First-principles data

| formula | space group | theory | remark | result |
|---|---|---|---|---|
| Ta2VC3 | P-3m1 | revTPSS | - | atomic volume 10 Å^3/atom |
| Sr2ZrMnO6 | Fm-3m | vdW-DF | not the ground state | total magnetic moment per atom 0.3 Bohr magnetons per atom |